Calculated properties

With G0W0 from r²SCAN, we obtain for Cu3AlS4 [I-42m] (start: r²SCAN) a quasiparticle weight Z at the Fermi level by G0W0 from r2SCAN of 0.58, a narrowing of the bands at the Fermi level by G0W0 from r2SCAN of 15 % and an occupied bandwidth by G0W0 from r2SCAN of 2.02 eV.

Calculations on Co3GeSi5 [P3m1, #156] (start: r²SCAN) with G0W0 from r²SCAN yield a quasiparticle weight Z at the Fermi level by G0W0 from r2SCAN of 0.70, a narrowing of the bands at the Fermi level by G0W0 from r2SCAN of 15 % and an occupied bandwidth by G0W0 from r2SCAN of 14.02 eV.

With G0W0 from r²SCAN, we obtain for Nb2OF4 [Im-3m] (start: r²SCAN) a quasiparticle weight Z at the Fermi level by G0W0 from r2SCAN of 0.59, a narrowing of the bands at the Fermi level by G0W0 from r2SCAN of -2 % and an occupied bandwidth by G0W0 from r2SCAN of 2.79 eV.

With G0W0 from r²SCAN, we obtain for Ba4ScNb3O12 [Im-3m] (start: r²SCAN) a quasiparticle weight Z at the Fermi level by G0W0 from r2SCAN of 0.61, a narrowing of the bands at the Fermi level by G0W0 from r2SCAN of 8 % and an occupied bandwidth by G0W0 from r2SCAN of 0.51 eV.

With G0W0 from r²SCAN, we obtain for AgPdAl2O4 [R-3m] (start: r²SCAN) a quasiparticle weight Z at the Fermi level by G0W0 from r2SCAN of 0.61, a narrowing of the bands at the Fermi level by G0W0 from r2SCAN of -8 % and an occupied bandwidth by G0W0 from r2SCAN of 9.35 eV.

Calculations on potassium magnesium gallium fluoride (K2MgGa3F12) [Pn-3m, #224] (start: r²SCAN) with G0W0 from r²SCAN yield a quasiparticle weight Z at the Fermi level by G0W0 from r2SCAN of 0.57, a narrowing of the bands at the Fermi level by G0W0 from r2SCAN of -4 % and an occupied bandwidth by G0W0 from r2SCAN of 1.44 eV.

Calculations on potassium hafnium rhenium oxide (K2HfReO6) [Fm-3m, #225] (start: r²SCAN) with G0W0 from r²SCAN yield a quasiparticle weight Z at the Fermi level by G0W0 from r2SCAN of 0.57, a narrowing of the bands at the Fermi level by G0W0 from r2SCAN of 14 % and an occupied bandwidth by G0W0 from r2SCAN of 0.48 eV.

With G0W0 from r²SCAN, we obtain for Sc3HfN4 [Pm-3m] (start: r²SCAN) a quasiparticle weight Z at the Fermi level by G0W0 from r2SCAN of 0.73, a narrowing of the bands at the Fermi level by G0W0 from r2SCAN of -10 % and an occupied bandwidth by G0W0 from r2SCAN of 8.04 eV.